boron nitride [F-43m], Si substitutional on B complexed with a B-site vacancy (Si(B)–V(B)), charge 0, spin 1, about Cs symmetry, nucleus: B with 4 N at 1.53 to 1.58 Å, 1.53 Å from the atom with the most spin, mean of 2 alike / r²SCAN on HSE06 geometries (remark: in a test radical the isotropic part was over 25% off the all-electron value) / isotropic component of the boron-11 hyperfine interaction: -11.4 MHz / ¹¹B anisotropic hyperfine constant b (A∥ = a + 2b): 1.48 MHz